ZnO [P63mc], holes
functional: r2SCAN + spin-orbit coupling
remark: The undoped crystal's own electrons and holes change the coefficient by 10 μV/K or more up to 10¹⁸ per cm³ at 900 K, and the second set's often at heavier doping and lower temperature too. Those values hang on the gap, and on giving electrons and holes the same relaxation time. r2SCAN usually makes a gap too narrow. HSE06 gives these bands a gap of 2.43 eV
Seebeck coefficient at 300 K (doping 1e+18 per cm³): 637 μV/K
Seebeck coefficient at 300 K (doping 1e+19 per cm³): 440 μV/K
Seebeck coefficient at 300 K (doping 1e+20 per cm³): 252 μV/K
Seebeck coefficient at 300 K (doping 1e+21 per cm³): 97 μV/K

tetragonal MgHgTe2 [I-42d], n-type carriers
functional: HSE06 + spin-orbit coupling
Seebeck coefficient at 300 K (doping 1e+18 per cm³): -230 μV/K
Seebeck coefficient at 300 K (doping 1e+19 per cm³): -81 μV/K
Seebeck coefficient at 300 K (doping 1e+20 per cm³): -22 μV/K

tetragonal CdIn2GeAs4 [I-42m], holes in the valence band
functional: r2SCAN + spin-orbit coupling
remark: The undoped crystal's own electrons and holes change the coefficient by 10 μV/K or more up to 10¹⁸ per cm³ at 300 K, up to 10¹⁹ at 600 K and up to 10¹⁹ at 900 K, and the second set's often at heavier doping and lower temperature too. Those values, of which some even have their sign reversed, hang on the gap, and on giving electrons and holes the same relaxation time. r2SCAN usually makes a gap too narrow. HSE06 gives these bands a gap of 0.44 eV
Seebeck coefficient at 300 K (doping 1e+18 per cm³): 295 μV/K
Seebeck coefficient at 300 K (doping 1e+19 per cm³): 222 μV/K
Seebeck coefficient at 300 K (doping 1e+20 per cm³): 105 μV/K
Seebeck coefficient at 300 K (doping 1e+21 per cm³): 41 μV/K

monoclinic Li4Ca2MgSi2N6 [C2/m], n-type carriers
functional: HSE06 + spin-orbit coupling
Seebeck coefficient at 300 K (doping 1e+18 per cm³): -506 μV/K
Seebeck coefficient at 300 K (doping 1e+19 per cm³): -310 μV/K
Seebeck coefficient at 300 K (doping 1e+20 per cm³): -132 μV/K
Seebeck coefficient at 300 K (doping 1e+21 per cm³): -57 μV/K

monoclinic YScO2Te [P2_1/m], holes in the valence band
functional: HSE06 + spin-orbit coupling
Seebeck coefficient at 300 K (doping 1e+18 per cm³): 489 μV/K
Seebeck coefficient at 300 K (doping 1e+19 per cm³): 295 μV/K
Seebeck coefficient at 300 K (doping 1e+20 per cm³): 129 μV/K
Seebeck coefficient at 300 K (doping 1e+21 per cm³): 24 μV/K

monoclinic Ag2B2SeS3 [C2], holes in the valence band
functional: HSE06 + spin-orbit coupling
Seebeck coefficient at 300 K (doping 1e+18 per cm³): 493 μV/K
Seebeck coefficient at 300 K (doping 1e+19 per cm³): 301 μV/K
Seebeck coefficient at 300 K (doping 1e+20 per cm³): 156 μV/K
Seebeck coefficient at 300 K (doping 1e+21 per cm³): 94 μV/K

tetragonal Ag2CuPS4 [I-4], holes in the valence band
functional: r2SCAN + spin-orbit coupling
Seebeck coefficient at 300 K (doping 1e+18 per cm³): 651 μV/K
Seebeck coefficient at 300 K (doping 1e+19 per cm³): 454 μV/K
Seebeck coefficient at 300 K (doping 1e+20 per cm³): 272 μV/K
Seebeck coefficient at 300 K (doping 1e+21 per cm³): 136 μV/K

BeGeSb2 [I-42d], holes
functional: r2SCAN + spin-orbit coupling
remark: The undoped crystal's own electrons and holes change the coefficient by 10 μV/K or more up to 10¹⁹ per cm³ at 300 K, up to 10¹⁹ at 600 K and up to 10²⁰ at 900 K, and the second set's often at heavier doping and lower temperature too. Those values hang on the gap, and on giving electrons and holes the same relaxation time. r2SCAN usually makes a gap too narrow. HSE06 gives these bands a gap of 0.36 eV
Seebeck coefficient at 300 K (doping 1e+18 per cm³): 50 μV/K
Seebeck coefficient at 300 K (doping 1e+19 per cm³): 150 μV/K
Seebeck coefficient at 300 K (doping 1e+20 per cm³): 65 μV/K

monoclinic YCrO4F [C2/m], holes in the valence band
functional: HSE06 + spin-orbit coupling
remark: The holes are so heavy that they may hop rather than move in bands, which the calculation assumes
Seebeck coefficient at 300 K (doping 1e+18 per cm³): 775 μV/K
Seebeck coefficient at 300 K (doping 1e+19 per cm³): 577 μV/K
Seebeck coefficient at 300 K (doping 1e+20 per cm³): 379 μV/K
Seebeck coefficient at 300 K (doping 1e+21 per cm³): 180 μV/K

K2PdH4 [I4/mmm], electrons
functional: HSE06 + spin-orbit coupling
Seebeck coefficient at 300 K (doping 1e+18 per cm³): -470 μV/K
Seebeck coefficient at 300 K (doping 1e+19 per cm³): -275 μV/K
Seebeck coefficient at 300 K (doping 1e+20 per cm³): -106 μV/K
Seebeck coefficient at 300 K (doping 1e+21 per cm³): -45 μV/K

tetragonal CuAlS2 [P-4m2], n-type carriers
functional: r2SCAN + spin-orbit coupling
Seebeck coefficient at 300 K (doping 1e+18 per cm³): -328 μV/K
Seebeck coefficient at 300 K (doping 1e+19 per cm³): -152 μV/K
Seebeck coefficient at 300 K (doping 1e+20 per cm³): -82 μV/K
Seebeck coefficient at 300 K (doping 1e+21 per cm³): -39 μV/K

Zn2InO2(PO4) [C2/c], electrons
functional: HSE06 + spin-orbit coupling
Seebeck coefficient at 300 K (doping 1e+18 per cm³): -361 μV/K
Seebeck coefficient at 300 K (doping 1e+19 per cm³): -175 μV/K
Seebeck coefficient at 300 K (doping 1e+20 per cm³): -50 μV/K